Calculated properties

Li3Mg4Al2 (P-3m1) | r2SCAN | total magnetic moment per atom 0.00 Bohr magnetons per atom
In2HgSe4 (I-4, no. 82) | r²SCAN+rVV10 | total magnetic moment per atom 0.00 Bohr magnetons per atom
Ca7CdTi8Te8O48 (P312) | r²SCANh | ΔH_f -2.39 eV/atom
HgCuSe2(103) slab (I-42d, no. 122) | r2SCAN | work function Φ 5.42 eV
VSe5 (P-1) | r²SCAN+rVV10 | mean atomic volume 24.8 Å³ per atom
SnZrO4 (Cmmm, no. 65), Ag in an interstitial position | the study of a defect (r²SCAN, against HSE06's band edges) | E_f(defect) at E_F = (E_V + E_C)/2 for the most favorable chemical potentials 3.24 eV | energy to form the interstitial from its elemental reservoir at a mid-gap Fermi level 3.24 eV
ordered FeGa0.25Al0.75 (Pmmm, no. 47) | r2SCAN | density 6.09 g/cm³ | E_hull (compound itself excluded from the hull) -4 meV atom⁻¹ | atomization energy per atom 4.26 eV/atom | total DOS at the Fermi energy 0.22 per eV per atom
BaAl2O7B2(0001) slab (R32, no. 155) | band alignment in G0W0 (on r²SCAN's bands) (remark: about 2.4 eV more on a face of like energy) | ionisation energy of the most stable surface (G₀W₀) 6.46 eV | depth of the G0W0 conduction band minimum below the vacuum level at the most stable surface -1.56 eV